monoclinic RbBaSiO$_{3}$(OH) (P2$_{1}$, no. 4) by r2SCAN meta-GGA → K$_{0}$ 61 GPa
tetragonal CuCd$_{2}$InSe$_{4}$ (I$\bar{4}$2m, no. 121) by r2SCAN meta-GGA → K$_{0}$ 56 GPa
antifluorite K2O (Fm-3m) by r2SCAN meta-GGA → K$_{0}$ 33 GPa
monoclinic Na$_{3}$AlF$_{6}$ by r²SCAN+rVV10 → K$_{0}$ 64 GPa
stannite-type Cu$_{2}$MnGeTe$_{4}$ by r2SCAN meta-GGA → K$_{0}$ 51 GPa
rhombohedral TiGeO$_{3}$ (R$\bar{3}$, no. 148) by r²SCAN+U+rVV10 → K$_{0}$ 49 GPa
monoclinic Ce$_{2}$AlVO$_{6}$ (P2$_{1}$/c, no. 14) by r²SCAN+U → K$_{0}$ 185 GPa
triclinic CuSeO$_{3}$ (P$\bar{1}$, no. 2) by r2SCAN meta-GGA → K$_{0}$ 25 GPa